{"compound": "Ruddlesden-Popper strontium orthotitanate", "system": "sheared by +0.75% between the [001] and [110] axes", "method": "r2SCAN", "strain-induced change in total energy [meV atom⁻¹]": 0.173, "σ_shear [GPa]": 0.544}